Computed values

B3LYP-D4/C-PCM with 12 explicit outer waters run on neutral complex [Mn(C2H4NO2)2(H2O)2] in water, octahedral, sextet, ligand bound by 2 amine N and 2 carboxyl O; ligand, in any protonation state: glycinate finished: average Mn–O(carboxyl) bond length = 2.204 Å, average Mn–N(amine) bond length = 2.253 Å, mean Mn–O(H2O) bond length = 2.252 Å, number of H-bonds donated to outer-shell waters = 7, no. of H-bonds accepted from outer H₂O = 7
r2SCAN+rVV10 run on α-cristobalite SiO2(101) with 4.9 single silanols per nm², reaction O-Ta(NMe2)4* + H2O2 → O-Ta(NMe2)3(OOH)* + HNMe2 (co-reactant's ligand exchange; following O-H* + Ta(NMe2)5 → O-Ta(NMe2)4* + HNMe2; the grafted Ta is bonded to one O of the surface), 1.63 nm² cell (remark: this method missed its lab check on barriers; a lower path may exist) finished: reaction barrier with respect to the adsorbed initial state = 0.30 eV, energy of the activated complex with the isolated reactants taken as zero = -0.50 eV, reverse barrier from the adsorbed products = 1.32 eV, overall activation energy (maximum energy increase from any state to any later state, including desorption) = 1.29 eV
LAK on r2SCAN geometries run on amorphous 1:4:1 indium-gallium-zinc oxide, Zn atom (bonded to 5 O at 1.94 to 2.23 Å), pristine, quenched model 6 (remark: such values missed their lab check; a learned potential made the glass) finished: ⁶⁷Zn C_Q = 13.3 MHz
harmonic transition-state theory on optB88-vdW//rev-vdW-DF2 run on elementary step Mo(HBr)(NH)Br3* → Mo(NH)Br3* + HBr* on the Mo/N termination of β-Mo2N(001) (remark: the same calculation in rev-vdW-DF2 missed its lab check on barriers; the program warned about an electronic state) finished: log₁₀(k_−1/s⁻¹), reverse step, per site with θ = 1 for each reacting adsorbate, T = 300 °C = 5.1
PBEsol run on Pbca HfO2 doped with 3.12% Mg on the cation sublattice, with 1.56% charge-compensating plus 1.56% uncompensated vacancies on the O sublattice, zero external stress, random alloy modelled by one Hf31MgO62 SQS (remark: not checked against measurements) finished: shortest pseudocubic lattice parameter = 4.987 Å, length of the middle pseudocubic axis = 5.049 Å, longest pseudocubic lattice constant = 5.205 Å
r²SCAN run on m-HfO2, H-Ca pair (H_i–Ca_Hf), charge -1, atom: O with 1 H at 0.99 Å, 2 Hf at 2.09 to 2.22 Å and 1 Ca at 2.30 Å, 1.0 Å from the defect finished: net Bader charge on O in the ground state = -1.36 e, O Bader charge variation ΔQ with respect to the perfect lattice = -0.07 e
r²SCAN run on amorphous ternary oxide containing indium and zinc in a mole ratio of 1 to 3, Zn atom (bonded to 4 O; 2.41 Å from the defect) at interstitial H (charge +1; as a hydroxyl; nearest metals Zn at 2.3 Å, Zn at 2.4 Å, In at 2.7 Å, Zn at 2.9 Å and Zn at 3.2 Å) (remark: such values missed their lab check; a learned potential made the glass; includes a lasting rearrangement of the glass) finished: ⁶⁷Zn C_Q = 26.3 MHz, quadrupole asymmetry parameter η = 0.57
DD-PBE0 on HSE06 geometries run on 4H-CSi, substitutional Sc on the Si site (Sc_Si), 4H polytype, charge 0, spin 1/2, on the quasi-cubic site of Si, about Cs symmetry, nucleus: C with 3 Si at 1.86 to 1.88 Å and 1 Sc at 2.16 Å, with the most spin finished: isotropic HFCC for ¹³C = 43.9 MHz, ¹³C anisotropic hyperfine parameter b (A∥ = a + 2b) = 44.7 MHz, local spin population from Voronoi analysis = 0.462 electrons
HSE06 run on zircon (O4SiZr), P-Al pair (P_Si–Al_Si), charge +1, spin 1/2, about Cs symmetry, nucleus: Si with 4 O at 1.63 Å, 3.32 Å from the atom with the most spin (remark: the isotropic part lacks core polarization) finished: isotropic part of the ²⁹Si hyperfine tensor = 1.44 MHz, b(²⁹Si) (A∥ = a + 2b) = -0.32 MHz
HSE06 run on O_i near the a-HfO2/a-In2O3 interface, depth of 6.9 Å in amorphous In2O3 from interface 1, 2 O neighbor(s) in charge state +2, 4 In neighbor(s) in charge state -2 (remark: one site in one model; a metastable level; the glass itself may hold the carrier; its depth differs with its charge; this method missed its lab check) finished: ε(+2/+1) − E_VBM, a-In2O3 = 1.47 eV, CTL (+2/+1) depth below the a-In2O3 CBM = 0.57 eV, ε(+2/+1) − E_VBM, a-HfO2 = 1.66 eV, CTL (+2/+1) depth below the a-HfO2 CBM = 3.90 eV, ε(+1/0) − E_VBM, a-In2O3 = 1.30 eV, CTL (+1/0) depth below the a-In2O3 CBM = 0.74 eV
rev-vdW-DF2 run on pristine Ti(0001), ordered monolayer of the amine C10H6F17N (R-NH2 → RNH2*, R = 1H,1H,2H,2H-perfluorodecyl), areal density 2.69 nm⁻², 1-molecule supercell (remark: not checked against measurements; r2SCAN+rVV10's magnetism here may be an artefact) finished: substrate workfunction (WF) before SAM deposition = 4.56 eV
transition-state theory on HSE06-D3(BJ)//r2SCAN+rVV10 run on LaF3 (0001) surface, ligand transfer F* + ZrCl4 → Cl* + ZrFCl3, which hands Cl to a top La atom (originally bonded to 9 F), cell area 1.33 nm² (remark: r2SCAN+rVV10 missed its lab check on barriers; a higher saddle may lie on the way; a lower path may exist; the products lie above the transition state) finished: log10 of the rate coefficient in s⁻¹ for crossing the activation barrier from the adsorbed state, 150 °C = 6.6, log10 of the rate coefficient in s⁻¹ for crossing the activation barrier from the adsorbed state, 250 °C = 7.7, log10 of the rate coefficient in s⁻¹ for crossing the activation barrier from the adsorbed state, 350 °C = 8.4
HISS + transition-state theory with a kT/h prefactor run on vacant O site near the boundary between Al2SiO5 and GaN(0001), 0.8 Å into the amorphous Al2SiO5 from interface 1, the Ga face, (0001), of GaN against Al2SiO5, total charge +2, reaction: H in the O vacancy + H on a nearby anion → the vacancy + H2 (remark: one path at one site in one model; not checked against measurements) finished: common logarithm of the zero-point-corrected back-reaction rate in s⁻¹ at 125 °C = 6.5, common logarithm of the zero-point-corrected back-reaction rate in s⁻¹ at 400 °C = 9.3
binary-encounter-Bethe (BEB) theory on Hartree-Fock orbitals with an ωB97M-V threshold run on gaseous ZnMe(OEt), name: ethoxo(methyl)zinc (remark: not checked against measurements) finished: σ_ion (total, electron impact, 10 eV) = 0.0815 Å², σ_ion (total, electron impact, 12 eV) = 0.453 Å², σ_ion (total, electron impact, 15 eV) = 1.43 Å², σ_ion (total, electron impact, 20 eV) = 4.00 Å²
r2SCAN + one-dimensional multiphonon theory with HSE06 coupling run on cubic O3Y2, substitutional Fe on the Y site (Fe_Y), Y site with 6 O ligands, mean bond length 2.28 Å, net spin moment 5 μB when the charge is 0 and 4 μB when it is -1 (remark: such values missed their lab check badly, and real capture can be far faster) finished: direct NMP electron capture cross section, 300 K, charge state 0 = 1.2e-16 cm²
LAK on r2SCAN geometries run on amorphous ternary oxide containing indium and gallium in a mole ratio of 1 to 5, O atom (bonded to 3 Ga at 1.85 to 1.93 Å) (the higher in coupling of 2 such), pristine, quenched model 8 (remark: such values missed their lab check; a learned potential made the glass) finished: NQCC C_Q for ¹⁷O = 5.48 MHz